Simulation summary

compound	symmetry	functional	remark	energy at which direct absorption first reaches 1 per micrometre [eV]	calculated absorption edge offset above Eg [eV]	energy at which direct absorption first reaches 10 per micrometre [eV]	α at 589 nm (direct transitions only) [per μm]	maximum theoretical PV efficiency for a 0.5-micrometer-thick absorber (direct absorption only) [%]
DyCoO3	Pnma	r2SCAN+U shifted to the HSE06 gap	4f levels left out	3.26	0.11	3.47	0.00	2.5
K2HF	R-3m	r2SCAN shifted to the HSE06 gap	-	5.67	0.94	5.88	0.00	0.0
KCd3Cl7·4H2O	P21/m	r2SCAN+rVV10 shifted to the HSE06 gap	-	5.30	0.32	6.01	0.00	0.0
FrB3H8	Cmcm	r2SCAN+rVV10 shifted to the HSE06 gap	-	7.38	0.27	7.46	0.00	0.0
TlCeI4	C2/m	r2SCAN+rVV10 shifted to the HSE06 gap	-	3.77	1.13	5.20	0.00	0.5
La3AgGeS7	P63	r2SCAN shifted to the HSE06 gap	-	3.23	0.41	3.63	0.00	2.8
CaCo2Si4O12	C2	r2SCAN+U shifted to the HSE06 gap	-	3.04	0.20	3.40	0.00	4.3
Ra(H2S)(SH)2	Pmc21	r2SCAN+rVV10 shifted to the HSE06 gap	-	4.89	0.08	5.49	0.00	0.0
C8H24Cl4N2Pb	Cmc21	r2SCAN+rVV10 shifted to the HSE06 gap	-	4.05	0.02	4.70	0.00	0.0
CrSnO(BO3)	Pnma	r2SCAN+U shifted to the HSE06 gap	-	3.75	0.44	4.20	0.00	0.8
K2MoOCl5 (potassium pentachlorooxomolybdate(V))	Pnma	r2SCAN+U+rVV10 shifted to the HSE06 gap	-	3.09	0.01	3.49	0.00	3.4
Lu2S2BrCl	Pmm2	r2SCAN+rVV10 shifted to the HSE06 gap	-	4.54	0.71	4.61	0.00	0.0